Simulation summary

C14H12F12I2N2 (P-1) by r²SCAN+rVV10 → I quadrupolar coupling magnitude 2144 MHz, position of the highest-frequency peak in the iodine NQR spectrum 643 MHz
TiZn6Al (Cmmm) by r2SCAN meta-GGA → Al quadrupolar coupling magnitude 12.0 MHz, position of the highest-frequency peak in the aluminum NQR spectrum 3.59 MHz
Sr2GaSbSe5 (Cmc21) by r²SCAN+rVV10 → Sb quadrupolar coupling magnitude 132 MHz, position of the highest-frequency peak in the antimony NQR spectrum 39.5 MHz
BaSrGe (P4/nmm) by r2SCAN meta-GGA → Sr quadrupolar coupling magnitude 1.67 MHz, position of the highest-frequency peak in the strontium NQR spectrum 0.279 MHz, zz component of the Ge electric-field-gradient tensor in its principal axis system 0.25 ×10²¹ V/m², germanium electric field gradient (EFG) asymmetry parameter 0.00, Ge quadrupolar coupling magnitude 1.21 MHz, position of the highest-frequency peak in the germanium NQR spectrum 0.201 MHz
C14H8N2O2 (P21/c) by r²SCAN+rVV10 → N quadrupolar coupling magnitude 3.92 MHz, position of the highest-frequency peak in the nitrogen NQR spectrum 2.95 MHz
Sr2CuGa3Al4 (P-4m2) by r2SCAN meta-GGA → Cu quadrupolar coupling magnitude 15.7 MHz, position of the highest-frequency peak in the copper NQR spectrum 7.84 MHz
MoMnGaC (P-6m2) by r2SCAN meta-GGA → Mn quadrupolar coupling magnitude 12.2 MHz, position of the highest-frequency peak in the manganese NQR spectrum 3.65 MHz, zz component of the C electric-field-gradient tensor in its principal axis system 0.42 ×10²¹ V/m², carbon electric field gradient (EFG) asymmetry parameter 0.00
RbAuI2 (R-3m) by r²SCAN+rVV10 → I quadrupolar coupling magnitude 811 MHz, position of the highest-frequency peak in the iodine NQR spectrum 243 MHz
CuMnPdO4 (Imma) by r²SCAN+U → Mn quadrupolar coupling magnitude 28.2 MHz, position of the highest-frequency peak in the manganese NQR spectrum 7.72 MHz
NiSn(BO3)2 (R-3) by r²SCAN+U → O quadrupolar coupling magnitude 5.52 MHz, position of the highest-frequency peak in the oxygen NQR spectrum 1.59 MHz
RbNa2Tl3I6 (C2/m) by r²SCAN+rVV10 → Na quadrupolar coupling magnitude 0.719 MHz, position of the highest-frequency peak in the sodium NQR spectrum 0.364 MHz
BaCr2AsO10 (P-1) by r2SCAN meta-GGA → As quadrupolar coupling magnitude 99.4 MHz, position of the highest-frequency peak in the arsenic NQR spectrum 52.3 MHz
K2CuH2F8 (P21/c) by r2SCAN meta-GGA → Cu quadrupolar coupling magnitude 50.9 MHz, position of the highest-frequency peak in the copper NQR spectrum 25.5 MHz, zz component of the H electric-field-gradient tensor in its principal axis system 2.63 ×10²¹ V/m², hydrogen electric field gradient (EFG) asymmetry parameter 0.02, H quadrupolar coupling magnitude 0.182 MHz, position of the highest-frequency peak in the hydrogen NQR spectrum 0.137 MHz
TlPbNpBr6 (P-31c) by r²SCAN+U → Br quadrupolar coupling magnitude 82.7 MHz, position of the highest-frequency peak in the bromine NQR spectrum 42.6 MHz
C26H32N2NiO2S4 (P-1) by r²SCAN+rVV10 → Ni quadrupolar coupling magnitude 65.2 MHz, position of the highest-frequency peak in the nickel NQR spectrum 32.8 MHz, zz component of the O electric-field-gradient tensor in its principal axis system 14.5 ×10²¹ V/m², oxygen electric field gradient (EFG) asymmetry parameter 0.28, O quadrupolar coupling magnitude 8.96 MHz, position of the highest-frequency peak in the oxygen NQR spectrum 2.65 MHz
SrLa2Ni4Ga2 (C2/m) by r2SCAN meta-GGA → La quadrupolar coupling magnitude 41.1 MHz, position of the highest-frequency peak in the lanthanum NQR spectrum 8.55 MHz, zz component of the Ga electric-field-gradient tensor in its principal axis system 9.65 ×10²¹ V/m², gallium electric field gradient (EFG) asymmetry parameter 0.31, Ga quadrupolar coupling magnitude 39.9 MHz, position of the highest-frequency peak in the gallium NQR spectrum 20.3 MHz
Li2CuNiF6 (P21/c) by r²SCAN+U → Cu quadrupolar coupling magnitude 122 MHz, position of the highest-frequency peak in the copper NQR spectrum 62.1 MHz, zz component of the Ni electric-field-gradient tensor in its principal axis system -1.87 ×10²¹ V/m², nickel electric field gradient (EFG) asymmetry parameter 0.05, Ni quadrupolar coupling magnitude 7.31 MHz, position of the highest-frequency peak in the nickel NQR spectrum 3.66 MHz
CaAu10Bi (Pmmm) by r2SCAN meta-GGA → Bi quadrupolar coupling magnitude 203 MHz, position of the highest-frequency peak in the bismuth NQR spectrum 33.5 MHz
Rb2ZnSi2O6 (C2221) by r2SCAN meta-GGA → Zn quadrupolar coupling magnitude 8.64 MHz, position of the highest-frequency peak in the zinc NQR spectrum 2.46 MHz, zz component of the Si electric-field-gradient tensor in its principal axis system -3.24 ×10²¹ V/m², silicon electric field gradient (EFG) asymmetry parameter 0.33
SrMn2P4 (I4/mmm) by r2SCAN meta-GGA → Mn quadrupolar coupling magnitude 15.7 MHz, position of the highest-frequency peak in the manganese NQR spectrum 4.27 MHz, zz component of the P electric-field-gradient tensor in its principal axis system 8.14 ×10²¹ V/m², phosphorus electric field gradient (EFG) asymmetry parameter 0.90
V4CP2N (P-3m1) by r2SCAN meta-GGA → N quadrupolar coupling magnitude 0.120 MHz, position of the highest-frequency peak in the nitrogen NQR spectrum 0.090 MHz
Hg-1223 (P4/mmm) by r²SCAN+U → Ca quadrupolar coupling magnitude 1.05 MHz, position of the highest-frequency peak in the calcium NQR spectrum 0.225 MHz
RbNaPa2S5 (I4/mcm) by r²SCAN+rVV10 → Na quadrupolar coupling magnitude 4.02 MHz, position of the highest-frequency peak in the sodium NQR spectrum 2.01 MHz
Ca12Ni6In (Im-3) by r2SCAN meta-GGA → Ni quadrupolar coupling magnitude 7.46 MHz, position of the highest-frequency peak in the nickel NQR spectrum 3.77 MHz, zz component of the In electric-field-gradient tensor in its principal axis system 0.00 ×10²¹ V/m²
BaMnSn2F8 (P-1) by r²SCAN+U+rVV10 → Mn quadrupolar coupling magnitude 62.6 MHz, position of the highest-frequency peak in the manganese NQR spectrum 18.6 MHz, zz component of the Sn electric-field-gradient tensor in its principal axis system -18.9 ×10²¹ V/m², tin electric field gradient (EFG) asymmetry parameter 0.08
barium zinc germanate (P63) by r2SCAN meta-GGA → Ge quadrupolar coupling magnitude 8.88 MHz, position of the highest-frequency peak in the germanium NQR spectrum 1.46 MHz
Cu8Zn2Ga (Immm) by r2SCAN meta-GGA → Ga quadrupolar coupling magnitude 9.25 MHz, position of the highest-frequency peak in the gallium NQR spectrum 4.84 MHz
TiNbZn4 (Pmmm) by r2SCAN meta-GGA → Nb quadrupolar coupling magnitude 151 MHz, position of the highest-frequency peak in the niobium NQR spectrum 25.1 MHz
LaTaN3 (C2/m) by r2SCAN meta-GGA → Ta quadrupolar coupling magnitude 972 MHz, position of the highest-frequency peak in the tantalum NQR spectrum 206 MHz
Ba2IrO4 (P4/mmm) by r2SCAN meta-GGA → O quadrupolar coupling magnitude 3.55 MHz, position of the highest-frequency peak in the oxygen NQR spectrum 1.06 MHz
BeInPO4 (Pna21) by r2SCAN meta-GGA → In quadrupolar coupling magnitude 145 MHz, position of the highest-frequency peak in the indium NQR spectrum 23.4 MHz, zz component of the P electric-field-gradient tensor in its principal axis system -0.53 ×10²¹ V/m², phosphorus electric field gradient (EFG) asymmetry parameter 0.60
Ra2LaCu2TaO8 (P4/mmm) by r²SCAN+U → Ta quadrupolar coupling magnitude 1701 MHz, position of the highest-frequency peak in the tantalum NQR spectrum 364 MHz